First-principles data

monoclinic ScAs<sub>3</sub>S<sub>6</sub> in P2<sub>1</sub>/m, #11 by PBE0-1/3 → theoretical max. energy gap near E<sub>F</sub> 2.316 eV, theoretical energy gap between occupied and unoccupied states 2.316 eV
MgV2O6 in C2/m, Br substituting for O (2-fold site), 1 in 36 by DFT-LDA (remark: doubtful: it includes the strain energy of another functional's geometry) → substitutional energy 2.39 eV
trigonal SrCaNi<sub>3</sub> in P3m1, #156, (11-20)-oriented surface, 6.0 Å film by r²SCAN → avg. NN distance r<sub>NN</sub> 2.473 angstrom, geometric slab thickness excluding atomic radii 4.373 angstrom, shortest interatomic distance 2.303 angstrom
cubic Co<sub>4</sub>GaSe<sub>8</sub> in F-43m, #216, (001)-oriented surface, 5.0 Å film by vdW-DF3-opt1 (remark: doubtful: it includes the strain energy of another functional's geometry) → γ<sub>surf</sub> 0.45 J m⁻²
Ti3Co2Cu3 in P-62m, (10-10) surface, 5.6 Å film by SevenNet-l3i5 (machine-learned potential) → γ<sub>surf</sub> 2.26 J m⁻²
Cs2PoAt6 in Fm-3m, (111) surface, 13.8 Å film by HSE → theoretical band gap 1.86 eV
CaPt4Au8 in C2/m, neutral Au vacancy (next to 5 Au, 1 Ca and 4 Pt), 26-atom cell by HSE → N(E) within ~0.4 eV of E<sub>F</sub> 0.339 states/eV per atom
monoclinic Cd<sub>2</sub>Sn<sub>2</sub>Bi<sub>3</sub>Sb in C2, #5 by r²SCAN → N(E) within ~0.4 eV of E<sub>F</sub> 0.092 states/eV per atom, ΔE<sub>mix</sub> vs. I-42d CdSnBi<sub>2</sub> and I-42d CdSnSb<sub>2</sub> -0.450 meV per atom